When Os4B5 (P63/mmc) (ion: H, by: interstitial, directions: 1) is calculated with a learned potential (on structures that it relaxed and DFT didn't), the hydrogen interstitial migration energy along the most favorable pathway (machine-learning potential) is 0.83 eV.